Calculated properties

Within HSE06, the F(i)–S(O) pair in monoclinic hafnia (P21/c, no. 14) (charge 0, spin 1/2, on the O site with 3 Hf at a mean 2.08 Å, about C1 symmetry, nucleus: F with 3 Hf at 2.24 to 2.52 Å, 4 O at 2.38 to 2.55 Å and 1 S at 2.54 Å, part of the defect, 2.54 Å from the atom with the most spin) (remark: this charge is never the stable one) is found to have a net spin within the atom's Voronoi cell of 0.017 electrons and an atomic p spin population ρ_p (PAW sphere) of 0.010 electrons.
The Nb(Zr)–La(Zr) pair in monoclinic zirconium dioxide (P21/c, no. 14) (charge -1, spin 1/2, about C1 symmetry, nucleus: Zr with 7 O at 2.06 to 2.27 Å, 3.4 Å from the atom with the most spin) was studied in PBEsol on HSE06 geometries, where its net spin within the atom's Voronoi cell equals 0.014 electrons.
The S(Ge)–Ga(Ge) pair in diamond-cubic germanium (Fd-3m, no. 227) (at the measured lattice, charge 0, spin 1/2, about C3v symmetry, nucleus: Ge with 4 Ge at 2.45 Å, 6.11 Å from the atom with the most spin, mean of 6 alike) was studied in HSE06 (remark: the cell is far too small for this state; sensitive to the k-mesh), where its net spin within the atom's Voronoi cell equals 0.013 electrons, its site-projected net spin of s character (PAW sphere) equals 0.005 electrons and its atomic p spin population ρ_p (PAW sphere) equals 0.003 electrons.
The Se(Si)–Ge(Si) pair in diamond cubic silicon (Fd-3m, no. 227) (charge +1, spin 1/2, about C3v symmetry, nucleus: Si with 4 Si at 2.35 to 2.36 Å, 7.93 Å from the atom with the most spin, mean of 3 alike) was studied in DD-PBE0 on HSE06 geometries (remark: probably depends on the cell's size), where its net spin within the atom's Voronoi cell equals 0.009 electrons.
Within DD-PBE0 on HSE06 geometries, Si on Ga's site next to a vacancy of Ga in zinc-blende GaP (F-43m) (charge 0, spin 1, about Cs symmetry, nucleus: Si with 4 P at 2.23 to 2.30 Å, part of the defect, 4.55 Å from the atom with the most spin) is found to have a net spin within the atom's Voronoi cell of -0.001 electrons.
N on O's site next to Y on La's site in hexagonal La2O3 (P-3m1) (charge 0, spin 1/2, on the O site with 6 La at a mean 2.73 Å, about Cs symmetry, nucleus: La with 6 O at 2.36 to 2.76 Å and 1 N at 2.77 Å, 2.77 Å from the atom with the most spin, mean of 2 alike) was studied in PBEsol on HSE06 geometries, where its net spin within the atom's Voronoi cell equals 0.010 electrons.
Within HSE06, the Ti(Hf)–F(O) pair in HfZrO4 (HZO) (Pc, no. 7) (polar orthorhombic phase, Hf and Zr in alternate (001) planes, charge -1, spin 1, on the O site with 2 Hf and 1 Zr at a mean 2.11 Å, about C1 symmetry, nucleus: Zr with 7 O at 2.05 to 2.26 Å, 3.89 Å from the atom with the most spin) is found to have a net spin within the atom's Voronoi cell of 0.005 electrons, a site-projected net spin of s character (PAW sphere) of 0.001 electrons and a d-projected spin magnetization within the atom's PAW sphere of 0.004 electrons.
The point defect Tc(Al) in alpha-aluminum oxide (charge +1, spin 3/2, about C3 symmetry, nucleus: Tc with 6 O at 1.96 to 2.00 Å, part of the defect and with the most spin) was studied in DD-PBE0 on HSE06 geometries, where its net spin within the atom's Voronoi cell equals 2.414 electrons.
Within r²SCAN on HSE06 geometries, Al on Si's site next to a vacancy of C in 3C-SiC (F-43m) (3C polytype, charge 0, spin 1/2, about Cs symmetry, nucleus: C with 4 Si at 1.86 to 1.89 Å, 4.88 Å from the atom with the most spin, mean of 2 alike) is found to have a net spin within the atom's Voronoi cell of 0.036 electrons.
Ag on Si's site in beta-Si3N4 (P63/m) (charge 0, spin 3/2, about Cs symmetry, nucleus: Si with 4 N at 1.72 to 1.73 Å, 1.73 Å from the atom with the most spin, the higher in axial coupling's size of 2 such) was studied in PBEsol on HSE06 geometries, where its net spin within the atom's Voronoi cell equals 0.012 electrons.
The Ti(Al)–Ca(Al) pair in wurtzite aluminum nitride (charge -1, spin 1/2, about Cs symmetry, nucleus: Ti with 4 N at 1.90 to 2.05 Å, part of the defect and with the most spin) was studied in r²SCAN on HSE06 geometries, where its net spin within the atom's Voronoi cell equals 0.848 electrons.
Within HSE06, the point defect Pt(In) in zinc-blende indium(III) phosphide (F-43m, no. 216) (charge +1, spin 1, about Cs symmetry, nucleus: In with 4 P at 2.55 to 2.60 Å, 4.15 Å from the atom with the most spin, mean of 2 alike) (remark: the ground state is unsure) is found to have a net spin within the atom's Voronoi cell of 0.020 electrons, a site-projected net spin of s character (PAW sphere) of 0.002 electrons, an atomic p spin population ρ_p (PAW sphere) of 0.013 electrons and a d-projected spin magnetization within the atom's PAW sphere of 0.007 electrons.